At the r2SCAN level, GeSi3C6 (Cm, No. 8) (+2.4% (010) biaxial strain, out-of-plane dimension fixed) (remark: doubtful) shows an E_strained − E_unstrained of 16.30 meV atom⁻¹.

According to PBEsol, Pb5Zr3Ti2O15 (Cm, No. 8) (-1% axial strain in the [100] direction) has an E_strained − E_unstrained of 0.935 meV atom⁻¹ and a uniaxial stress (+ tensile, − compressive) of -1.570 GPa.

At the PBE level, Y3Sc2AlN6 (P3m1) (-1% biaxial strain in the (0001) plane) shows an E_strained − E_unstrained of 3.316 meV atom⁻¹ and an average in-plane normal stress (+ tensile, − compressive) of -4.155 GPa.

According to PBE, LaYTa2O8 (P2, No. 3) ((001) biaxial strain, ε = +2.4%) has an E_strained − E_unstrained of 8.512 meV atom⁻¹ and an average in-plane normal stress (+ tensile, − compressive) of 4.308 GPa.

According to PET-OMat-S (machine-learned potential), Hf3Zr3N4 (Cm, No. 8) (+2% axial strain in the [001] direction) has an E_strained − E_unstrained of 4.941 meV atom⁻¹ and a uniaxial stress (+ tensile, − compressive) of 5.487 GPa.

At the MEAM (force field) level, Al (Fm-3m) (-1% biaxial strain in the (001) plane) shows an E_strained − E_unstrained of 0.728 meV atom⁻¹ and an average in-plane normal stress (+ tensile, − compressive) of -0.721 GPa.

According to MACE-MPA-0 (machine-learned potential), cubic SrTiO3 (Pm-3m, No. 221) (-2.4% axial strain in the [110] direction) has an E_strained − E_unstrained of 6.169 meV atom⁻¹ and a uniaxial stress (+ tensile, − compressive) of -6.741 GPa.

At the r²SCAN+D3(BJ)-ATM level, trigonal Te ((0001) biaxial strain, ε = +2.4%) shows an E_strained − E_unstrained of 2.508 meV atom⁻¹ and an average in-plane normal stress (+ tensile, − compressive) of 0.446 GPa.

At the SevenNet-l3i5 (machine-learned potential) level, AgAuNi4Sn4 (Pm, No. 6) (-1.2% axial strain in the [010] direction) shows an E_strained − E_unstrained of 0.487 meV atom⁻¹ and a uniaxial stress (+ tensile, − compressive) of -0.706 GPa.

According to MEAM (force field), CoFe (R-3m, No. 166) (-0.75% axial strain in the [0001] direction) has an E_strained − E_unstrained of 2.962 meV atom⁻¹ and a uniaxial stress (+ tensile, − compressive) of -6.305 GPa.

According to PBEsol+D3(BJ), KCd4P3 (R-3m) (+3% biaxial strain in the (0001) plane) has an E_strained − E_unstrained of 14.28 meV atom⁻¹ and an average in-plane normal stress (+ tensile, − compressive) of 3.188 GPa.

According to MACE-MPA-0 (machine-learned potential), FePtPdNi (Pmm2, No. 25) ((001) biaxial strain, ε = +2.4%) has an E_strained − E_unstrained of 11.30 meV atom⁻¹ and an average in-plane normal stress (+ tensile, − compressive) of 5.166 GPa.

According to PBE+D3(BJ), 1T-SnSSe (+1.6% (0001) biaxial strain, out-of-plane dimension fixed) has an E_strained − E_unstrained of 5.190 meV atom⁻¹ and an average in-plane normal stress (+ tensile, − compressive) of 2.133 GPa.

At the r2SCAN level, tetragonal YOCl (under +2.25% shear between [001] and [100]) shows an E_strained − E_unstrained of 0.820 meV atom⁻¹ and a stress in shear of 0.690 GPa.

At the GFN1-xTB (tight binding) level, Ga2AlPAs2 (I-4m2, No. 119) (-3.6% (100) biaxial strain, out-of-plane dimension fixed) shows an E_strained − E_unstrained of 30.72 meV atom⁻¹ and an average in-plane normal stress (+ tensile, − compressive) of -6.583 GPa.

At the PBEsol level, Zr2TiGeO8 (Cm, No. 8) ((100) biaxial strain, ε = +3%) shows an E_strained − E_unstrained of 13.83 meV atom⁻¹ and an average in-plane normal stress (+ tensile, − compressive) of 5.487 GPa.

At the r²SCAN+D3(BJ) level, zinc-blende CdTe ((001) biaxial strain, ε = +0.75%) shows an E_strained − E_unstrained of 0.463 meV atom⁻¹ and an average in-plane normal stress (+ tensile, − compressive) of 0.293 GPa.

At the PBE+D3(BJ) level, Mo2SSe3 (P-3m1) (-1.6% biaxial strain in the (0001) plane) shows an E_strained − E_unstrained of 7.710 meV atom⁻¹ and an average in-plane normal stress (+ tensile, − compressive) of -3.990 GPa.

According to PET-OMAD-S (machine-learned potential), SiGe7 (P3m1, No. 156) (under uniaxial strain of -4.5% in the [0001] direction, other dimensions fixed) has an E_strained − E_unstrained of 21.53 meV atom⁻¹ and a uniaxial stress (+ tensile, − compressive) of -7.049 GPa.

At the SevenNet-0 (machine-learned potential) level, Mn2ZrTiO6 (R3, No. 146) ((0001) biaxial strain, ε = -0.75%) shows an E_strained − E_unstrained of 1.161 meV atom⁻¹ and an average in-plane normal stress (+ tensile, − compressive) of -2.080 GPa.

At the PBEsol level, In4Al2N4AsP (Cm, No. 8) (+1% axial strain in the [010] direction) shows an E_strained − E_unstrained of 0.666 meV atom⁻¹ and a uniaxial stress (+ tensile, − compressive) of 1.301 GPa.

At the PET-MAD-S 1.6 (machine-learned potential) level, Ga5InN6 (P3m1, No. 156) ((0001) biaxial strain, ε = -1%) shows an E_strained − E_unstrained of 2.907 meV atom⁻¹ and an average in-plane normal stress (+ tensile, − compressive) of -3.961 GPa.

At the PET-OMat-S (machine-learned potential) level, FeB-type MnB (Pnma, No. 62) (+1% axial strain in the [100] direction) shows an E_strained − E_unstrained of 0.792 meV atom⁻¹ and a uniaxial stress (+ tensile, − compressive) of 2.999 GPa.

At the SevenNet-0 (machine-learned potential) level, Ag4PdNiSn2 (Pm) (+3% biaxial strain in the (001) plane, other dimensions held) shows an E_strained − E_unstrained of 17.00 meV atom⁻¹ and an average in-plane normal stress (+ tensile, − compressive) of 4.572 GPa.